Computed values

| Compound | Theory | Interfacial energy [J/m2] |
|---|---|---|
| MoN on Si(001) | DFT-r2SCAN | -0.02 |